When the reaction SiHCl3(g) → SiHCl2* + Cl* (dissociative adsorption; the two halves go to facing atoms of two dimer rows) at whichever two nearby dimer atoms give the lowest path (bare Ge and bare Ge) on clean Ge(001)-2×1, strained by +1.5% in its plane (2.64 nm² cell) is calculated with r²SCAN+rVV10, the TS distance between the Si and Ge atoms that become bonded is 2.91 Å, the TS distance between the Cl and Ge atoms that become bonded is 2.58 Å, the TS bond length of the Si–Cl bond that is cleaved is 2.18 Å and the lower bound on the imaginary frequency of the transition state is 80 cm⁻¹.

When the reaction SiH3CH3(g) → SiH3* + CH3* (dissociative adsorption; SiH3 goes to the Ge atom and CH3 to the Si atom) at the two atoms of one dimer (bare Si and bare Ge) on H/Si(001)-(2×1), H-covered everywhere but the reaction site (2.36 nm² supercell) is calculated with r²SCAN+rVV10, the TS distance between the Si and Ge atoms that become bonded is 3.12 Å, the TS distance between the C and Si atoms that become bonded is 2.14 Å, the TS bond length of the Si–C bond that is cleaved is 2.23 Å and the lower bound on the imaginary frequency of the transition state is 291 cm⁻¹.